Simulation summary

[phonons alone in r2SCAN, at 300 K] RbRh₂P₂ [I4/mmm, no. 139]: mean free path of electrons at 300 K in r2SCAN = 12.8 nm
[phonons alone in r2SCAN, at 300 K] LaRuSiH [P4/nmm, no. 129]: mean free path of electrons at 300 K in r2SCAN = 7.0 nm
[phonons alone in r2SCAN, at 300 K] SrPd2Al3 [P6/mmm]: mean free path of electrons at 300 K in r2SCAN = 7.0 nm
[phonons alone in r2SCAN, at 300 K] NaMgPd₂ [P4/mmm, no. 123]: mean free path of electrons at 300 K in r2SCAN = 48.3 nm
[phonons alone in r2SCAN, at 300 K] MgIr4Al3 [Im-3m]: mean free path of electrons at 300 K in r2SCAN = 103.2 nm
[phonons alone in r2SCAN, at 300 K] PtSc₂N₂ [I4/mmm, no. 139]: mean free path of electrons at 300 K in r2SCAN = 45.2 nm
[phonons alone in r2SCAN, at 300 K] Ti₂AsPo₂ [R3̄m, no. 166]: mean free path of electrons at 300 K in r2SCAN = 4.2 nm
[phonons alone in r2SCAN, at 300 K] Ti2AlC MAX phase [P63/mmc]: mean free path of electrons at 300 K in r2SCAN = 15.6 nm